DFT results

At the DFT (r2SCAN) level, Pd₂PtF₉ (space group P321, No. 150) (remark: doubtful: it includes the strain energy of another functional's geometry) shows a ΔH_mix relative to PdF₃ (P321) and PtF₃ (P321) of -39.26 meV atom⁻¹.